First-principles data

When TaV3Fe4P4 [Pm, monoclinic] is calculated with PBEsol, the formation energy per atom is -0.93 eV per atom.

When a neutral P vacancy in CaFeIrP2 [I-4m2] (25-atom cell) is calculated with HISS, the DOS near EF (about ±0.4 eV) is 0.247 states/eV per atom.

We ran r2SCAN on As substituting for S (6-fold site) in RbKAu2S2 [Amm2] (1 in 8) and found that its calculated largest energy gap near the Fermi level is 1.474 eV and its calculated energy of the lowest unoccupied state relative to the highest occupied state is 0.588 eV.

We ran HSE06 on the Nb_Ti defect (site 3 of 3) in HfTi3Al2C2 [P3m1, trigonal] (on 1 of 12 sublattice sites) and found that its substitution energy is 0.18 eV.